Calculated properties

Zr$_{6}$FeGa$_{2}$ (P-62m) by PBEsol+DMFT -> largest lasting magnetic moment of any d shell in the paramagnetic regime 0.187 μ_B, largest equal-time local magnetic moment of any d shell 1.762 μ_B, quasiparticle mass enhancement factor m*/m$_{b}$ 1.043
YCo2Si2 (I4/mmm), Fe substituting for Co, 25% Fe by PBEsol+DMFT -> largest lasting magnetic moment of any d shell in the paramagnetic regime 0.152 μ_B, largest equal-time local magnetic moment of any d shell 1.674 μ_B
Rh2Co, (0001) film, about 13 Å thick ({111} on the underlying cubic axes), with Ag for the outermost Rh by PBEsol+DMFT -> largest lasting magnetic moment of any d shell in the paramagnetic regime 0.936 μ_B, largest equal-time local magnetic moment of any d shell 1.673 μ_B, quasiparticle mass enhancement factor m*/m$_{b}$ 1.992
TiTa$_{3}$Co$_{8}$ (P-4m2), Zr$_{Ta}$ (next to 12 Co and 4 Ta), 1 in every 6 substituted by PBEsol+DMFT -> largest lasting magnetic moment of any d shell in the paramagnetic regime 0.287 μ_B, largest equal-time local magnetic moment of any d shell 1.621 μ_B
Fe$_{7}$Ni$_{2}$, (0001) thin film, thickness ≈ 7 Å, indexed as {111} in the underlying cubic cell, Ru substituted for the outermost Fe by PBEsol+DMFT -> largest lasting magnetic moment of any d shell in the paramagnetic regime 1.934 μ_B, largest equal-time local magnetic moment of any d shell 2.440 μ_B
NaHf2VF11 (C2/m) by PBEsol+DMFT -> largest lasting magnetic moment of any d shell in the paramagnetic regime 2.968 μ_B, largest equal-time local magnetic moment of any d shell 2.997 μ_B
MnFe$_{2}$PdNi$_{2}$ (P4mm) by PBEsol+DMFT -> largest lasting magnetic moment of any d shell in the paramagnetic regime 3.466 μ_B, largest equal-time local magnetic moment of any d shell 3.634 μ_B
Na$_{2}$MnSnSe$_{4}$ (I-4) by PBEsol+DMFT -> largest lasting magnetic moment of any d shell in the paramagnetic regime 4.737 μ_B, largest equal-time local magnetic moment of any d shell 4.766 μ_B
TiW$_{3}$ (Immm) by PBEsol+DMFT -> largest lasting magnetic moment of any d shell in the paramagnetic regime 0.103 μ_B, largest equal-time local magnetic moment of any d shell 1.585 μ_B, quasiparticle mass enhancement factor m*/m$_{b}$ 1.052
pyrochlore Sc$_{2}$Mn$_{2}$O$_{7}$, Bi$_{Mn}$, 1 in every 8 substituted by PBEsol+DMFT -> largest lasting magnetic moment of any d shell in the paramagnetic regime 2.997 μ_B, largest equal-time local magnetic moment of any d shell 3.187 μ_B
IrRh$_{4}$, (110) thin film, thickness ≈ 8 Å, indexed as {210} in the underlying cubic cell, Pt substituted for the outermost Rh by PBEsol+DMFT -> largest lasting magnetic moment of any d shell in the paramagnetic regime 0.151 μ_B, largest equal-time local magnetic moment of any d shell 1.306 μ_B, quasiparticle mass enhancement factor m*/m$_{b}$ 1.131
Co$_{3}$Cu(110) slab (P4/mmm), d$_{slab}$ = 3.5 Å by PBEsol+DMFT -> largest lasting magnetic moment of any d shell in the paramagnetic regime 1.286 μ_B, largest equal-time local magnetic moment of any d shell 1.765 μ_B, quasiparticle mass enhancement factor m*/m$_{b}$ 3.908
NiCuTe4 (P2/m) by PBEsol+DMFT -> largest lasting magnetic moment of any d shell in the paramagnetic regime 0.106 μ_B, largest equal-time local magnetic moment of any d shell 1.020 μ_B, quasiparticle mass enhancement factor m*/m$_{b}$ 1.098
Sc$_{2}$FeS$_{4}$ (I4$_{1}$/amd), neutral Cu$_{i}$, periodic cell with 28 atoms by PBEsol+DMFT -> largest lasting magnetic moment of any d shell in the paramagnetic regime 3.373 μ_B, largest equal-time local magnetic moment of any d shell 3.447 μ_B
CrRh$_{3}$ (Pm-3m), Pt$_{Rh}$, with 16.7% platinum by PBEsol+DMFT -> largest lasting magnetic moment of any d shell in the paramagnetic regime 2.183 μ_B, largest equal-time local magnetic moment of any d shell 2.922 μ_B
ScNbGe(001) slab (P4/nmm), d$_{slab}$ = 7.4 Å by PBEsol+DMFT -> largest lasting magnetic moment of any d shell in the paramagnetic regime 0.100 μ_B, largest equal-time local magnetic moment of any d shell 1.715 μ_B, quasiparticle mass enhancement factor m*/m$_{b}$ 1.042
CoPt3 (I4/mmm), (100) surface, 7.6 Å film by PBEsol+DMFT -> largest lasting magnetic moment of any d shell in the paramagnetic regime 1.892 μ_B, largest equal-time local magnetic moment of any d shell 2.004 μ_B
FePt$_{3}$ (P4/mmm), Na$_{Fe}$, 1 in every 8 substituted by PBEsol+DMFT -> largest lasting magnetic moment of any d shell in the paramagnetic regime 2.928 μ_B, largest equal-time local magnetic moment of any d shell 3.061 μ_B
Sc$_{4}$FeZn$_{3}$ (P4/mmm) by PBEsol+DMFT -> largest lasting magnetic moment of any d shell in the paramagnetic regime 0.179 μ_B, largest equal-time local magnetic moment of any d shell 1.679 μ_B, quasiparticle mass enhancement factor m*/m$_{b}$ 1.054
TlSe-type InGaTe$_{2}$, Rh$_{Ga}$, 1 in every 8 substituted by PBEsol+DMFT -> largest lasting magnetic moment of any d shell in the paramagnetic regime 0.106 μ_B, largest equal-time local magnetic moment of any d shell 1.083 μ_B
MnCu$_{2}$In (Fm-3m), Re$_{Mn}$, 1 in every 8 substituted by PBEsol+DMFT -> largest lasting magnetic moment of any d shell in the paramagnetic regime 3.617 μ_B, largest equal-time local magnetic moment of any d shell 3.730 μ_B
AlB2-type MnB2 (P6/mmm) by PBEsol+DMFT -> largest lasting magnetic moment of any d shell in the paramagnetic regime 1.806 μ_B, largest equal-time local magnetic moment of any d shell 2.500 μ_B
Mn$_{5}$Al$_{8}$ (R3m), Zn$_{Al}$ (next to 8 Al and 3 Mn), 1 in every 16 substituted by PBEsol+DMFT -> largest lasting magnetic moment of any d shell in the paramagnetic regime 1.154 μ_B, largest equal-time local magnetic moment of any d shell 2.252 μ_B
CuPt4Pd3 (Fmmm) by PBEsol+DMFT -> largest lasting magnetic moment of any d shell in the paramagnetic regime 0.083 μ_B, largest equal-time local magnetic moment of any d shell 0.799 μ_B, quasiparticle mass enhancement factor m*/m$_{b}$ 1.048
Li2ScMnSe4 (P2/m), As substituting for Se (next to 3 Li, 2 Mn and 1 Sc), 1 in 16 by PBEsol+DMFT -> largest lasting magnetic moment of any d shell in the paramagnetic regime 4.130 μ_B, largest equal-time local magnetic moment of any d shell 4.221 μ_B
Ca$_{2}$FeSbO$_{6}$ (P2$_{1}$/c), neutral He$_{i}$, periodic cell with 40 atoms by PBEsol+DMFT (remark: not the ground state) -> largest lasting magnetic moment of any d shell in the paramagnetic regime 4.703 μ_B, largest equal-time local magnetic moment of any d shell 4.731 μ_B
Rb2NbF6 (P-3m1), O substituting for F, 16.7% O by PBEsol+DMFT -> largest lasting magnetic moment of any d shell in the paramagnetic regime 0.000 μ_B, largest equal-time local magnetic moment of any d shell 1.268 μ_B
Ti2Co3Al (P4/mmm), neutral Al vacancy, 24-atom cell by PBEsol+DMFT -> largest lasting magnetic moment of any d shell in the paramagnetic regime 0.500 μ_B, largest equal-time local magnetic moment of any d shell 1.607 μ_B
SrVCoP2 (I-4m2) by PBEsol+DMFT -> largest lasting magnetic moment of any d shell in the paramagnetic regime 0.614 μ_B, largest equal-time local magnetic moment of any d shell 1.965 μ_B
CrAl2 (Cmcm) by PBEsol+DMFT -> largest lasting magnetic moment of any d shell in the paramagnetic regime 1.795 μ_B, largest equal-time local magnetic moment of any d shell 2.595 μ_B
TiVAs (P4/nmm) by PBEsol+DMFT -> largest lasting magnetic moment of any d shell in the paramagnetic regime 0.145 μ_B, largest equal-time local magnetic moment of any d shell 1.818 μ_B, quasiparticle mass enhancement factor m*/m$_{b}$ 1.225
Ti$_{4}$MnCu (P4/mmm) by PBEsol+DMFT -> largest lasting magnetic moment of any d shell in the paramagnetic regime 0.409 μ_B, largest equal-time local magnetic moment of any d shell 1.868 μ_B